RbBCl4 [I41/a] | LDA | TDDFT absorption depth at 30.4 nm 105.0 nm | TDDFT absorption depth at 58.4 nm 9.9 nm | reflectance at a wavelength of 30.4 nm from time-dependent density functional theory 0.43 % | reflectance at a wavelength of 58.4 nm from time-dependent density functional theory 9.5 % | α⁻¹(30.4 nm)/α⁻¹(58.4 nm) 10.6